amorphous Si₃N₄ surface with 4.3 NH₂ nm⁻² and 4.3 NH nm⁻², reaction [C4H10O3Si]H* + Ru(EtCp)2 → [C4H10O3Si]Ru(EtCp)* + EtCpH (Ru(EtCp)2 = bis(ethylcyclopentadienyl)ruthenium) at a full inhibitor layer of butyltrihydroxysilane (bound by Si(nBu)(OH)3 + NH2* → SiC4H11O3* + NH3; 3.4 per nm²), less one molecule per cell,, 1.16 nm² cell, gas at 10 Pa | transition-state theory on ωB97M-V//r²SCAN+rVV10 (remark: not checked against measurements; its edge-sharing tetrahedra may be unusually reactive; one patch of a glass that a learned potential made; the product can fall back, so it assumes a further step that takes 1 s; the reference layer relaxed to a lower form; the slab has a lower form; with estimated vibrations) | log10(r_net / s⁻¹) per site at 150 °C, competing reactions neglected: -18.8 | log10(r_net / s⁻¹) per site at 250 °C, competing reactions neglected: -14.8 | log10(r_net / s⁻¹) per site at 350 °C, competing reactions neglected: -11.8
amorphous SiO2 with 4.1 OH per nm², reaction [C2H3O2]* + Ru(PhEt)(Et-chd) → [C2H3O2]Ru(PhEt)* + Et-chd (Ru(PhEt)(Et-chd) = (1-ethyl-1,4-cyclohexadiene)(ethylbenzene)ruthenium) at a full inhibitor layer of acetic acid (bound by AcOH + OH* → C2H3O2* + H2O; 3.4 per nm²), 1.45 nm² cell, gas at 10 Pa | transition-state theory on r²SCAN+rVV10 (remark: not checked against measurements; from a constrained structure, not a true saddle; one patch of a glass that a learned potential made; the products lie above the transition state; the slab has a lower form; with estimated vibrations) | log10(r_net / s⁻¹) per site at 150 °C, competing reactions neglected: -23.6 | log10(r_net / s⁻¹) per site at 250 °C, competing reactions neglected: -18.5 | log10(r_net / s⁻¹) per site at 350 °C, competing reactions neglected: -15.7
bare TiN(100) surface, reaction MoO2Cl2 → MoO2Cl* + Cl* at a full inhibitor layer of 1,3-dimethylimidazol-2-ylidene (bound by IMe → C5H7N2* + ½ H2; 3.4 per nm²), less one molecule per cell,, 1.78 nm² cell, gas at 10 Pa | transition-state theory on optB88-vdW//r²SCAN+rVV10 (remark: not checked against measurements; its electronic state is in doubt; the product can fall back, so it assumes a further step that takes 1 s; with estimated vibrations) | log10(r_net / s⁻¹) per site at 250 °C, competing reactions neglected: -6.6 | log10(r_net / s⁻¹) per site at 400 °C, competing reactions neglected: -4.9 | log10(r_net / s⁻¹) per site at 550 °C, competing reactions neglected: -3.8
amorphous HfO2 with 6.7 OH per nm², reaction C11H19O2* + H* → Hthd at a full inhibitor layer of 2,2,6,6-tetramethyl-3,5-heptanedione (enol) (bound by Hthd + OH* → C11H19O2* + H2O; 1.7 per nm²), 1.19 nm² cell | transition-state theory on r²SCAN+rVV10 (remark: this method missed its lab check on layers' densities and losses; one patch of a glass that a learned potential made) | log10(r_net / s⁻¹) per site at 150 °C, competing reactions neglected: -4.2 | log10(r_net / s⁻¹) per site at 250 °C, competing reactions neglected: 0.2 | log10(r_net / s⁻¹) per site at 350 °C, competing reactions neglected: 2.9 | log10(r_net / s⁻¹) per site at 450 °C, competing reactions neglected: 4.4
bare W(110), reaction HfCp2Me2 → Hf(C5H5)2Me* + Me* (HfCp2Me2 = bis(cyclopentadienyl)dimethylhafnium) at a full inhibitor layer of bis(dimethylamino)dimethylsilane (bound by SiMe2(NMe2)2 → SiC4H12N* + C2H6N*; 1.3 per nm²), 1.48 nm² cell, gas at 10 Pa | transition-state theory on optB88-vdW//r²SCAN+rVV10 (remark: not checked against measurements; an unconfirmed saddle; the inhibitors move aside, over an unknown barrier; the product can fall back, so it assumes a further step that takes 1 s; with estimated vibrations) | log10(r_net / s⁻¹) per site at 150 °C, competing reactions neglected: -24.1 | log10(r_net / s⁻¹) per site at 250 °C, competing reactions neglected: -22.6 | log10(r_net / s⁻¹) per site at 350 °C, competing reactions neglected: -21.6
clean (0001) surface of ruthenium, reaction MeSH → SMe* + H* (by S-H scission; MeSH = methanethiol), 1.01 nm² cell, gas at 10 Pa | transition-state theory on rev-vdW-DF2//r²SCAN+rVV10 (remark: this method missed its lab check on sticking probabilities) | log10(r_net / s⁻¹) per site at 150 °C, competing reactions neglected: 4.6 | log10(r_net / s⁻¹) per site at 250 °C, competing reactions neglected: 4.5 | log10(r_net / s⁻¹) per site at 350 °C, competing reactions neglected: 4.5 | log10(r_net / s⁻¹) per site at 450 °C, competing reactions neglected: 4.5
OH-terminated amorphous Al₂O₃ (7.2 OH nm⁻²), reaction O-H* + MoO2Cl2 → O-MoO2Cl* + HCl at a full inhibitor layer of 1,3-diisopropylimidazol-2-ylidene (bound by IiPr → IiPr*; 0.9 per nm²), 1.11 nm² cell, gas at 10 Pa | transition-state theory on HSE06-D3(BJ)//r²SCAN+rVV10 (remark: not checked against measurements; one patch of a glass that a learned potential made; the slab has a lower form; with estimated vibrations) | log10(r_net / s⁻¹) per site at 250 °C, competing reactions neglected: 4.2 | log10(r_net / s⁻¹) per site at 400 °C, competing reactions neglected: 4.2 | log10(r_net / s⁻¹) per site at 550 °C, competing reactions neglected: 4.1
bare Cu(111), reaction RuO4 → RuO3* + O* at a full inhibitor layer of acetylacetone (enol) (bound by Hacac → C5H7O2* + ½ H2; 2.7 per nm²), 1.48 nm² cell, gas at 10 Pa | transition-state theory on rev-vdW-DF2//r²SCAN+rVV10 (remark: not checked against measurements; the inhibitors move aside, over an unknown barrier; the product can fall back, so it assumes a further step that takes 1 s; with estimated vibrations) | log10(r_net / s⁻¹) per site at 150 °C, competing reactions neglected: -6.7 | log10(r_net / s⁻¹) per site at 250 °C, competing reactions neglected: -5.3 | log10(r_net / s⁻¹) per site at 350 °C, competing reactions neglected: -4.3
amorphous TiO2 with 4.1 OH per nm², reaction O-[C6H11]* + HfCl4 → O-HfCl3* + [C6H11]Cl at a full inhibitor layer of 3-hexyne (bound by hexyne + H* → C6H11*; 2.7 per nm²), less one molecule per cell,, 1.46 nm² cell, gas at 10 Pa | transition-state theory on optB88-vdW//r²SCAN+rVV10 (remark: not checked against measurements; from a constrained structure, not a true saddle; one patch of a glass that a learned potential made; the separated products may be too high; with estimated vibrations) | log10(r_net / s⁻¹) per site at 150 °C, competing reactions neglected: -10.8 | log10(r_net / s⁻¹) per site at 250 °C, competing reactions neglected: -6.2 | log10(r_net / s⁻¹) per site at 350 °C, competing reactions neglected: -3.1
bare Mo(110), reaction HfCl4 → HfCl3* + Cl* at a full inhibitor layer of (dimethylamino)trimethylsilane (bound by SiMe3(NMe2) → SiC5H14N* + ½ H2; 2.0 per nm²), less one molecule per cell,, 1.54 nm² cell, gas at 10 Pa | transition-state theory on r²SCAN+rVV10 (remark: not checked against measurements; the product can fall back, so it assumes a further step that takes 1 s; with estimated vibrations) | log10(r_net / s⁻¹) per site at 150 °C, competing reactions neglected: -0.1 | log10(r_net / s⁻¹) per site at 250 °C, competing reactions neglected: -0.1 | log10(r_net / s⁻¹) per site at 350 °C, competing reactions neglected: -0.1
OH-terminated amorphous Ta₂O₅ (4.7 OH nm⁻²), reaction O-H* + Ru(PhEt)(Et-chd) → O-Ru(Et-chd)(PhEt·H)* (Ru(PhEt)(Et-chd) = (1-ethyl-1,4-cyclohexadiene)(ethylbenzene)ruthenium), 1.27 nm² cell, gas at 10 Pa | transition-state theory on HSE06-D3(BJ)//r²SCAN+rVV10 (remark: r2SCAN+rVV10 missed its lab check on sticking probabilities; a lower path may exist; one patch of a glass that a learned potential made; the path runs on past a lower product; the product can fall back, so it assumes a further step that takes 1 s; the slab has a lower form; with estimated vibrations) | log10(r_net / s⁻¹) per site at 150 °C, competing reactions neglected: -9.5 | log10(r_net / s⁻¹) per site at 250 °C, competing reactions neglected: -8.0 | log10(r_net / s⁻¹) per site at 350 °C, competing reactions neglected: -8.6 | log10(r_net / s⁻¹) per site at 450 °C, competing reactions neglected: -9.6